Simulation summary

rev-vdW-DF2//r²SCAN+rVV10 predicts that ZrCl4 on α-cristobalite SiO2 (101) with 4.9 CH3 groups bonded to Si per square nanometre (molecularly adsorbed at 0.61 per nm²) (remark: not checked against measurements) has an energy of adsorption, negative when adsorption is favorable of -0.29 eV.
HSE06 on r²SCAN geometries predicts that an O atom (bonded to 1 Ga and 3 Zn; 3.04 Å from the defect) at interstitial H (charge +1; as a hydroxyl; nearest metals Zn at 2.4 Å, Zn at 2.5 Å, Zn at 2.7 Å, In at 3.1 Å and Ga at 3.4 Å) in low-density a-InGaZnO4 (ρ = 5.53 g/cm³) (remark: such values missed their lab check; a learned potential made the glass; includes a lasting rearrangement of the glass) has a ¹⁷O quadrupolar coupling constant C_Q of 1.79 MHz.